DFT results

Calculations on ordered TiSe0.5S1.5 in Pm, monoclinic with r²SCAN+rVV10 yield a calculated band gap of the monolayer of 0.00 eV.